Calculated properties

We ran r2SCAN-L on a neutral Hf vacancy in HfCuAl5 in P4/mmm (28-atom cell) and found that its density of states N(E) averaged over approximately EF ± 0.4 eV is 0.373 states/eV per atom.
We ran DFT-PBEsol on a neutral hydrogen monovacancy (V_H) in B2 rubidium hydride (32-atom host supercell, Rb-rich regime) and found that its E_f is 0.8 eV.
We ran r2SCAN+SOC on cadmium replacing zinc (Cd_Zn) (site 1 of 2) in intermetallic MgTiRh₄Zn₂ in P4/mmm (1 in every 8 substituted) and found that its substitution energy is 1.1 eV.
When the (100) surface of lutetium silver telluride (LuAgTe₂) in P4̄2₁m (6.9 Å thick film) is calculated with DFT-r2SCAN, the ionization energy is 5.7 eV.